PBEsol gives wurtzite-structure GaN containing 4.17 at.% calcium and 4.17 at.% tin relative to total cations (zero external stress, single Ga44Ca2Sn2N48 SQS cell, concerted ferroelectric switching via layered hexagonal geometry) (remark: not checked against measurements) a polarization reversal barrier of 419.6 meV per formula unit, an energy of the switched state relative to the initial state, with the dopant sites unchanged of 1.9 meV per formula unit and a c-axis spontaneous polarization, half the polarization change on switching of 130.0 μC cm⁻².
r2SCAN+rVV10 gives one H2 molecule in ZrSiO4 (amorphous) (remark: not checked against measurements; a learned potential made the glass) a median activation energy of permeability for 5 model cells (peak of the lowest-barrier path across the glass, gas-phase reference) of 0.93 eV, an activation energy for permeation with ZPE correction (peak of the most favourable route through the glass, measured from the free gas, median across 5 cells) of 1.10 eV, an overall diffusion barrier along the optimal minimum-energy path (MEP) through the glass, referenced to the lowest-energy site (5-cell median) of 1.07 eV and a zero-point-corrected migration barrier (maximum along the most favorable pathway through the glass, referenced to the deepest site, median of 5 simulation cells) of 1.16 eV.